intermetallic NbWCrMn [F-43m] was studied in r²SCAN+rVV10, where its density of states N(E) averaged over approximately E_F ± 0.4 eV equals 0.439 states/eV per atom.
Within DFT-r2SCAN, a neutral vanadium vacancy (Vac_V) in titanium vanadium molybdenum oxide TiV2MoO10 [P4] (28-atom cell, from the pure elements) is found to have a defect formation enthalpy ΔH_f of 11.46 eV.
A neutral Ir vacancy in Mg3IrCu2 [P-3m1] (48-atom cell, from the pure elements) was studied in r²SCAN+rVV10+SOC (remark: doubtful: it includes the strain energy of another functional's geometry), where its defect formation enthalpy ΔH_f equals 0.84 eV.
Within DFT-r2SCAN, intermetallic Ru3PtGa4 (10-10) [R-3m] (4.9 Å film) is found to have a mean nearest-neighbor separation of 2.527 angstrom, a z_max − z_min of the slab's atomic positions of 3.744 angstrom and a shortest interatomic distance d_min of 2.489 angstrom.